| Crystal | Symmetry | System | Functional | Remark | Vacuum work function [eV] |
|---|---|---|---|---|---|
| Hf₄MnRh₃ (110) surface | #123 | 6.8 Å thick | GGA-PBEsol | - | 4.17 |
| CaNi₅Sc₄ (110) surface | #123 | 9.0 Å thick | DFT-LDA | - | 3.43 |
| Ag₄Cu₅ | - | thin film exposing the (001) face, ~12 Å thick ({531} of the parent cubic lattice) | optB88-vdW | - | 4.38 |
| Pt₃Yb (111) surface | #221 | 7.0 Å thick | GGA-PBEsol | - | 4.34 |
| Al₅CoRu₄ (101) surface | #123 | 11.6 Å thick | N12 | - | 3.69 |
| In₄La₃Mg₂ (001) surface | #12 | 17.2 Å thick | DFT-LDA | - | 3.52 |
| InLa₃Sn₃ (100) surface | #12 | 11.4 Å thick | r²SCAN | - | 3.11 |
| MgSbZr | - | thin film exposing the (100) face, thickness t ≈ 11 Å (ordered-cell indices), Cd substitution at the outermost Mg sites | HSEsol | - | 4.18 |
| Hf₂RuTa (110) surface | #123 | 9.1 Å thick | MS1 | - | 4.18 |
| BaCuGa2 | Cmcm | (110) surface, 7.8 Å film | HSE | - | 3.92 |
| La₂Sc₃ (11-20) surface | #166 | 3.4 Å thick | r²SCAN | - | 2.69 |
| Ag₃Au₈ (100) surface | #12 | 4.4 Å thick | HISS | doubtful | 5.01 |
| TaMoSe4 | Pm | sheet, 1 layer | r²SCAN+D3(BJ) | - | 5.60 |
| Al₅Fe (001) surface | #51 | 6.9 Å thick | HSE | - | 4.32 |
| AgHfNb | - | thin film exposing the (100) face, thickness of about 8 Å, with substitution of the outermost Ag by Au | HSE | - | 3.73 |
| Hf4NbS10 | C2/m | sheet, 2 layers | rev-vdW-DF2 | - | 5.63 |
| CCaPRu₂ (100) surface | #63 | 3.8 Å thick | r²SCAN | - | 3.96 |
| NbCo3Al2 | P4/mmm | (101) surface, 10.6 Å film | HSE | - | 3.91 |
| Sc2Ni2Zn | Immm | (010) surface, 10.2 Å film | r²SCAN+rVV10 | - | 3.92 |
| CoSiV (11-20) surface | #166 | 7.5 Å thick | r²SCAN+rVV10 | doubtful | 4.60 |
| Au₂Cu (001) surface | #139 | 22.9 Å thick | HSEsol+SOC | doubtful: the k-mesh, or the interpolation on it, may be too coarse | 5.11 |
| Ge₂WZr₂ (100) surface | #127 | 10.2 Å thick | r²SCAN | - | 3.98 |
| MgNi₂Sc₃ (110) surface | #123 | 6.7 Å thick | DFT-LDA | - | 3.59 |
| Ni5CuAl4 | P4/mmm | (101) surface, 11.3 Å film | DFT-LDA | - | 4.35 |